## non-crystalline Ga₂O₃, Ga atom (with a share of the trapped electrons; neighbours O at 1.87, 1.90 and 1.97 Å; nearest metal Ga at 2.49 Å; 1.63 Å from the defect) at an O vacancy (charge 0; the missing O was bonded to 2 Ga; nearest metals Ga at 1.4 Å, Ga at 1.6 Å, Ga at 2.7 Å, Ga at 3.6 Å and Ga at 3.6 Å)
r²SCAN results
remark: a learned potential made the glass
s-electron gain inside the atomic sphere vs. the same atom with no defect: 0.09

## amorphous indium gallium zinc oxide with an atomic ratio of In:Ga:Zn = 3:2:1, Ga atom (with a share of the trapped electrons; neighbours O at 1.85, 1.89 and 2.02 Å; nearest metal In at 2.63 Å; 1.53 Å from the defect) at an O vacancy (charge 0; the missing O was bonded to 1 In and 2 Ga; nearest metals Ga at 1.5 Å, In at 1.9 Å, Ga at 2.2 Å, Ga at 3.4 Å and Ga at 3.5 Å)
r²SCAN results
remark: a learned potential made the glass
s-electron gain inside the atomic sphere vs. the same atom with no defect: 0.11

## amorphous indium gallium zinc oxide with an atomic ratio of In:Ga:Zn = 1:4:1, Ga atom (with a share of the trapped electrons; neighbours O at 1.86, 1.94 and 2.00 Å; nearest metal Ga at 2.49 Å; 2.25 Å from the defect) at an O vacancy (charge 0; the missing O was bonded to 3 Ga; nearest metals Ga at 2.2 Å, Ga at 2.3 Å, Ga at 2.3 Å, Zn at 2.8 Å and Ga at 3.1 Å)
r²SCAN results
remark: a learned potential made the glass; includes a lasting rearrangement of the glass
s-electron gain inside the atomic sphere vs. the same atom with no defect: 0.08

## amorphous indium gallium zinc oxide with an atomic ratio of In:Ga:Zn = 4:1:1, In atom (with a share of the trapped electrons; neighbours O at 2.08, 2.15 and 2.16 Å; nearest metal Zn at 2.74 Å; 1.78 Å from the defect) at an O vacancy with one H 4.2 Å away (charge -1; as H on metal; the missing O was bonded to 1 In and 2 Ga; the metals nearest to the vacant site are Zn at 1.7 Å, In at 1.8 Å, In at 2.3 Å, In at 2.4 Å and Ga at 3.5 Å)
r²SCAN results
remark: a learned potential made the glass; metals trap two of the electrons, and in HSE06 such forms are almost never as stable as charge +1
s-electron gain inside the atomic sphere vs. the same atom with no defect: 0.12